Within r²SCAN, Mo_Ta in CoGaLiTa (space group F-43m) (sublattice concentration 1/8) is found to have a substitution energy of 1.49 eV.
Al_Ga in GaLa3 (space group P63/mmc) (sublattice concentration 1/6) was studied in r2SCAN+SOC, where its substitution energy equals 0.32 eV.
Within r²SCAN, Pt_Ti (site 1 of 2) in C5MoSi2Ti2 (space group P3m1) (sublattice concentration 1/8) is found to have a substitution energy of 2.42 eV.
Within r²SCAN, P substituting for O (site 1 of 9) in La4LuScO9 (space group Cm) (1 in 18) is found to have a substitution energy of 5.19 eV.
Within SevenNet-l3i5 (machine-learned potential), Pd_Pt (4-fold site) in AlCa2Pt3Si4 (space group C222) (sublattice concentration 1/9) is found to have a substitution energy of 0.40 eV.
Ti_Y in Cl6In2KY (space group R3) (sublattice concentration 1/4) was studied in HSE06 (remark: doubtful: it includes the strain energy of another functional's geometry), where its substitution energy equals 2.75 eV.
Within SevenNet-l3i5 (machine-learned potential), Bi_Te (next to 3 Ti) in PtTe4Ti (space group P-3m1) (sublattice concentration 1/16) (remark: doubtful: it includes the strain energy of another functional's geometry) is found to have a substitution energy of 1.42 eV.
Pt substituting for Ga in zinc-blende GaSb (space group F-43m) (1 in 16) was studied in PET-MAD-S 1.6 (machine-learned potential), where its substitution energy equals 0.71 eV.
Within r²SCAN, Na_Hf in ordered Hf0.5Ti0.5Rh3 (space group P4/mmm) (sublattice concentration 1/4) is found to have a substitution energy of 4.46 eV.
Within r2SCAN+D3(BJ), Bi_Te (site 3 of 3) in Nb2Se5Te3W2 (space group P1) (sublattice concentration 1/6) is found to have a substitution energy of 1.05 eV.
Within r²SCAN, S_O (1-fold site) in Bi2O5Ti (space group Cmc21) (sublattice concentration 1/20) (remark: doubtful: the cell isn't fully relaxed) is found to have a substitution energy of 2.65 eV.
Within r²SCAN, Sr_La in CaLaP2Pd5 (space group P4/mmm) (sublattice concentration 1/4) is found to have a substitution energy of 0.81 eV.
N_O (site 4 of 4) in CaO6Sn2Sr (space group Pmn21) (sublattice concentration 1/24) was studied in WC (remark: doubtful: it includes the strain energy of another functional's geometry), where its substitution energy equals 4.75 eV.
Al substituting for Sn (6-fold site) in Sn4SbP2 (space group R-3m) (1 in 16) was studied in PET-MAD-S 1.6 (machine-learned potential), where its substitution energy equals -0.13 eV.
Within PBEsol, Mg_Zr in AlB2-type zirconium diboride (sublattice concentration 1/8) is found to have a substitution energy of 3.32 eV.
Pt_Au in AuNiSb (space group F-43m) (sublattice concentration 1/8) was studied in PET-OMat-S (machine-learned potential), where its substitution energy equals -0.20 eV.
Within PBEsol, Ba substituting for La (site 1 of 3) in La5Y3S8 (space group R-3m) (1 in 10) is found to have a substitution energy of 0.84 eV.
Within HSE06, Si_Al (next to 4 P) in Al3InP3Sb (space group R3m) (sublattice concentration 1/12) (remark: doubtful: it includes the strain energy of another functional's geometry) is found to have a substitution energy of 2.20 eV.
Within HSE06, Sc_Sr in scheelite-type strontium molybdate (sublattice concentration 1/4) (remark: doubtful: it includes the strain energy of another functional's geometry) is found to have a substitution energy of 1.50 eV.
Within r2SCAN+SOC, Bi_Te (next to 4 Zn) in Mg2Se3Te3Zn4 (space group Cm) (sublattice concentration 1/9) (remark: doubtful) is found to have a substitution energy of 2.04 eV.
Hf_Y in Al2Ni6Y3 (space group Im-3m) (sublattice concentration 1/12) was studied in PET-OMAD-S (machine-learned potential), where its substitution energy equals 0.01 eV.
Within LDA, N_S (site 1 of 2) in dipotassium disulfide (space group P-62m) (sublattice concentration 1/18) (remark: doubtful: it includes the strain energy of another functional's geometry) is found to have a substitution energy of 3.18 eV.
Within r2SCAN+D3(BJ)-ATM, Sc substituting for Y in CaYRh4Ge4 (space group P4/mmm) (1 in 4) is found to have a substitution energy of 0.79 eV.
Within r²SCAN, Cr_Ti in B2 CoTi (sublattice concentration 1/16) is found to have a substitution energy of 0.66 eV.